| formula | symmetry | theory | result |
|---|---|---|---|
| Na2AgZrF8 | Cmmm | r²SCAN shifted to the HSE06 gap | n_a(589 nm) 1.66; RI at 589 nm (along b) 1.44; real part of the refractive index for E ∥ c at 589 nm 1.52 |
| Ba4ZrO6 | R-3c | r²SCAN shifted to the HSE06 gap | ordinary-ray index of refraction at a wavelength of 589 nm 2.00; real part of the refractive index for E ∥ c at 589 nm 2.04 |
| Pr5Si3N9 | Cmce | r²SCAN shifted to the HSE06 gap | n_a(589 nm) 2.64; RI at 589 nm (along b) 2.75; real part of the refractive index for E ∥ c at 589 nm 2.66 |
| CdAu2I4 | I-4 | r²SCAN+rVV10 shifted to the HSE06 gap | ordinary-ray index of refraction at a wavelength of 589 nm 2.66; real part of the refractive index for E ∥ c at 589 nm 2.69 |
| Hg3Sb2Br2 | P-1 | r²SCAN+rVV10 shifted to the HSE06 gap | n(589 nm) at 3° from the b axis 3.09; refractive index for 589 nm light polarised at an angle of 45° to the a-axis 3.37; n(589 nm) at 33° from c 3.70 |
| Mg2BN2Br | C2/c | r²SCAN shifted to the HSE06 gap | n(589 nm) at 3° from c 1.80; RI at 589 nm (along b) 1.86; refractive index nearly perpendicular to (100) at a wavelength of 589 nm 2.03 |
| Rb2CaZrSe4 | P2/m | r²SCAN+rVV10 shifted to the HSE06 gap | n(589 nm) at 40° from c 2.49; RI at 589 nm (along b) 2.76; refractive index for 589 nm light polarised at an angle of 24° to the a-axis 2.81 |
| GaV2Cl6 | C2/m | r²SCAN+U+rVV10 shifted to the HSE06 gap | n(589 nm) at 6° from c 2.37; refractive index nearly perpendicular to (100) at a wavelength of 589 nm 2.27; RI at 589 nm (along b) 3.40 |
| GdNpPO | Pmc21 | r²SCAN shifted to the HSE06 gap | n_a(589 nm) 2.69; RI at 589 nm (along b) 2.23; real part of the refractive index for E ∥ c at 589 nm 2.70 |
| Zn2Ti2SnO7 | Cmcm | r²SCAN shifted to the HSE06 gap | n_a(589 nm) 2.15; RI at 589 nm (along b) 2.11; real part of the refractive index for E ∥ c at 589 nm 2.27 |
| Ba2ZrTe4 | P21/m | r²SCAN+rVV10 shifted to the HSE06 gap | real part of the refractive index for E ∥ c at 589 nm 2.97; refractive index n at 589 nm for polarisation normal to (100) 3.05; RI at 589 nm (along b) 3.23 |
| Li2Cd3Br8 | C2/m | r²SCAN+rVV10 shifted to the HSE06 gap | refractive index for 589 nm light polarised at an angle of 31° to the a-axis 1.95; RI at 589 nm (along b) 1.96; n(589 nm) at 10° from c 1.97 |
| C26H38Ge2N4 | P-1 | r²SCAN+rVV10 shifted to the HSE06 gap | n(589 nm) at 50° from c 1.64; n(589 nm) at 43° from c 1.87; refractive index for 589 nm light polarised at an angle of 37° to the a-axis 2.09 |
| Cs2US2Br4 | C2/m | r²SCAN+rVV10 shifted to the HSE06 gap | n(589 nm) at 30° from c 2.05; RI at 589 nm (along b) 2.07; refractive index for 589 nm light polarised at an angle of 32° to the a-axis 2.29 |
| Ge2Br3F | C2/m | r²SCAN+rVV10 shifted to the HSE06 gap | n(589 nm) at 19° from c 1.99; RI at 589 nm (along b) 2.30; refractive index for 589 nm light polarised at an angle of 41° to the a-axis 2.38 |
| Rb2MoBrCl6 | P1 | r²SCAN+U+rVV10 shifted to the HSE06 gap | n(589 nm) at 50° from c 1.76; n(589 nm) at 40° from c 1.87; refractive index for 589 nm light polarised at an angle of 46° to the a-axis 2.08 |
| CaSc2O4 | Cmcm | r²SCAN shifted to the HSE06 gap | n_a(589 nm) 2.03; RI at 589 nm (along b) 2.01; real part of the refractive index for E ∥ c at 589 nm 1.99 |
| PoBr | C2/m | r²SCAN shifted to the HSE06 gap + spin-orbit coupling | RI at 589 nm (along b) 3.00; real part of the refractive index for E ∥ c at 589 nm 3.50; refractive index n at 589 nm for polarisation normal to (100) 4.50 |
| RbScPuCl6 | P-31c | r²SCAN+rVV10 shifted to the HSE06 gap | ordinary-ray index of refraction at a wavelength of 589 nm 0.16; real part of the refractive index for E ∥ c at 589 nm 1.75 |
| Ag4RhF7 | C2/m | r²SCAN shifted to the HSE06 gap | RI at 589 nm (along b) 1.96; refractive index nearly perpendicular to (100) at a wavelength of 589 nm 2.00; n(589 nm) at 7° from c 2.04 |
| Sr6CuRu2O12 | C2/m | r²SCAN shifted to the HSE06 gap | refractive index at 589 nm normal to the ab plane 2.27; RI at 589 nm (along b) 2.49; n_a(589 nm) 2.50 |
| In2AlCrTe6 | C2/c | r²SCAN+rVV10 shifted to the HSE06 gap | refractive index nearly perpendicular to (100) at a wavelength of 589 nm 3.53; n(589 nm) at 9° from c 3.93; RI at 589 nm (along b) 4.12 |
| Tl2MnHf2S6 | C2/m | r²SCAN shifted to the HSE06 gap | refractive index for 589 nm light polarised at an angle of 29° to the a-axis 2.93; n(589 nm) at 5° from the b axis 3.00; n(589 nm) at 45° from c 3.02 |
| Sr6PN2I3 | C2/m | r²SCAN+rVV10 shifted to the HSE06 gap | n_a(589 nm) 2.42; RI at 589 nm (along b) 2.42; refractive index at 589 nm normal to the ab plane 2.44 |
| C8H20I4N2O2Pb | C2/c | r²SCAN shifted to the HSE06 gap + spin-orbit coupling | real part of the refractive index for E ∥ c at 589 nm 2.08; RI at 589 nm (along b) 2.13; refractive index n at 589 nm for polarisation normal to (100) 2.19 |
| Bi2O(PO4) | C2/c | r²SCAN shifted to the HSE06 gap | RI at 589 nm (along b) 2.07; n(589 nm) at 24° from c 2.18; refractive index for 589 nm light polarised at an angle of 50° to the a-axis 2.88 |
| C16H12BrN | C2 | r²SCAN+rVV10 shifted to the HSE06 gap | refractive index for 589 nm light polarised at an angle of 12° to the a-axis 1.75; n(589 nm) at 22° from c 1.87; RI at 589 nm (along b) 1.95 |
| KCoMnCl6 | P1 | r²SCAN+U+rVV10 shifted to the HSE06 gap | n(589 nm) at 41° from c 1.75; n(589 nm) at 49° from c 2.05; n(589 nm) at 28° from the b axis 2.56 |
| C16H18O8Zn | C2 | r²SCAN+rVV10 shifted to the HSE06 gap | refractive index at 589 nm for light polarized nearly perpendicular to the ab plane 1.68; RI at 589 nm (along b) 1.74; refractive index for 589 nm light polarised at an angle of 3° to the a-axis 1.85 |
| CsRbCdPb | P21/m | r²SCAN shifted to the HSE06 gap + spin-orbit coupling | RI at 589 nm (along b) 3.43; refractive index for 589 nm light polarised at an angle of 47° to the a-axis 3.70; n(589 nm) at 30° from c 2.47 |
| ZnTeO3 | P21/c | r²SCAN shifted to the HSE06 gap | refractive index for 589 nm light polarised at an angle of 10° to the a-axis 2.02; RI at 589 nm (along b) 2.05; n(589 nm) at 29° from c 2.15 |
| Li2YScS4 | P2/m | r²SCAN shifted to the HSE06 gap | refractive index n at 589 nm for polarisation normal to (100) 2.42; real part of the refractive index for E ∥ c at 589 nm 2.57; RI at 589 nm (along b) 2.57 |